DFT results

| formula | space group | system | functional | electron affinity [eV] |
|---|---|---|---|---|
| MgBeCd2Te4 | Cm | (010) surface, 6.6 Å film | DFT (r2SCAN) | 3.49 |
| SnZrS3 | Pnma | (010) surface, 7.4 Å film | hybrid DFT (HSE06) | 4.17 |
| (100)-oriented Bi1 La1 O3 surface | Pnma | 12.9 Å thick layer | BEEF-vdW | 3.19 |
| (010)-oriented Cd1 K1 Sn1 Te4 Tl1 surface | I222 | 16.8 Å thick layer | vdW-DF3-opt2 | 4.45 |
| (100)-oriented Cd4 Te5 Zn1 surface | I-4 | 20.2 Å thick layer | DFT-LDA | 4.58 |
| (100)-oriented Li2 Mg1 O4 Ti1 surface | I-4m2 | 4.0 Å thick layer | r²SCAN+D3(BJ)-ATM | 1.93 |
| CdSbO2Cl | P21/m | (110) surface, 6.6 Å film | r²SCAN+rVV10 | 3.54 |
| (110)-oriented Ga1 In1 Sb2 surface | Pmc2_1 | 3.9 Å thick layer | DFT (PBEsol) | 3.74 |